Simulation summary

Calculations on Y3Ru2Zn (P4/mmm) with HSE06 (remark: doubtful: it includes the strain energy of another functional's geometry) yield an E_form of -0.5 eV/atom.
With PET-MAD-S 1.6 (machine-learned potential), we obtain for TaTi2Hf3N6 (C2/m) an E_form of -1.8 eV/atom.
With r²SCAN, we obtain for GaIn8Mg6 (R-3) an E_form of 0.0 eV/atom.
Calculations on Cu2MgBa (R-3m) with r²SCAN+SOC yield an E_form of 0.0 eV/atom.
With r²SCAN+SOC, we obtain for Ge5Si3C2 (Imm2) (remark: doubtful: it includes the strain energy of another functional's geometry) an E_form of 0.4 eV/atom.
With HSE06, we obtain for CrMo2VN4 (P-6m2) (remark: doubtful: it includes the strain energy of another functional's geometry) an E_form of -0.5 eV/atom.
With r²SCAN+rVV10, we obtain for AgScSrTe2Se (Cmc21) (remark: doubtful: it includes the strain energy of another functional's geometry) an E_form of -1.4 eV/atom.
With PBEsol, we obtain for Mo4V (R-3m) an E_form of -0.1 eV/atom.
Calculations on CoAgCl3 (Cmc21) with PET-OMat-S+D3(BJ) (machine-learned potential) (remark: not the ground state) yield an E_form of -0.7 eV/atom.
Calculations on TiZr2Se3Te3 (Cm) with SevenNet-0 (machine-learned potential) (remark: doubtful: it includes the strain energy of another functional's geometry) yield an E_form of -1.1 eV/atom.
Calculations on Sc2As (P4/nmm) with PET-OMAD-S (machine-learned potential) yield an E_form of -1.0 eV/atom.
With SCAN+rVV10, we obtain for RhMg2Si (P63/mmc) (remark: doubtful: it includes the strain energy of another functional's geometry) an E_form of -0.6 eV/atom.
With PET-OMAD-S (machine-learned potential), we obtain for Zn2Hg2CdSe5 (Imm2) an E_form of -0.4 eV/atom.
Calculations on ZrP2O6F2 (P-3m1) with SevenNet-0+D3(BJ) (machine-learned potential) yield an E_form of -2.7 eV/atom.
Calculations on AgLaSb2 (P4/nmm) with r²SCAN yield an E_form of -0.9 eV/atom.
Calculations on Zn4Cu2Y3 (C2/m) with MACE-MPA-0 (machine-learned potential) yield an E_form of -0.3 eV/atom.